Computed values

tetragonal NbW7 in P4/mmm, No. 123, at p = 12 GPa by r²SCAN -> ΔV/V_0 -3.655 %
rhombohedral La4RhAu2In in R-3m, No. 166, at p = 4.5 GPa by r²SCAN -> ΔV/V_0 -5.647 %
tetragonal BaIrPb in P4/nmm, No. 129, at p = 4 GPa by r²SCAN -> ΔV/V_0 -8.242 %
Ga7AlTe2Se6 in P3m1, at 4 GPa by HSE06+D3 -> ΔV/V_0 -10.87 %
tetragonal GaBi in I4/m, No. 87, at p = 1 GPa by r²SCAN -> ΔV/V_0 -2.045 %
tetragonal Pb2SnSiSb4 in I-4, No. 82, at p = 4.5 GPa by r²SCAN -> ΔV/V_0 -6.980 %
tetragonal SiS2 in I-42d, at 3 GPa by HSE -> ΔV/V_0 -8.915 %
trigonal In7GaSb5As3 in P3m1, No. 156, at p = 8 GPa by r²SCAN -> ΔV/V_0 -11.85 %
Nb4GaC2P in P-6m2, at 1.5 GPa by r²SCAN -> ΔV/V_0 -0.738 %
trigonal ZrMo2O8 in P-3m1, No. 164, at p = 1.5 GPa by rev-vdW-DF2 -> ΔV/V_0 -14.32 %
Sc9Al3N2 in P-3m1, at 8 GPa by r²SCAN -> ΔV/V_0 -7.285 %
NbWCo10 in P312, at 1.5 GPa by r²SCAN -> ΔV/V_0 -0.657 %
tetragonal SrTi2HfO6 in P4/mmm, No. 123, at p = 2 GPa by r²SCAN -> ΔV/V_0 -0.990 %
rhombohedral Al8As3Sb5 in R3m, No. 160, at p = 8 GPa by HSE -> ΔV/V_0 -9.866 %
rhombohedral Ag3Cu2NiSn2 in R3m, No. 160, at p = 4 GPa by r²SCAN -> ΔV/V_0 -3.351 %
rhombohedral CuCrTe2 in R-3m, No. 166, at p = 8 GPa by GGA-PBEsol -> ΔV/V_0 -20.13 %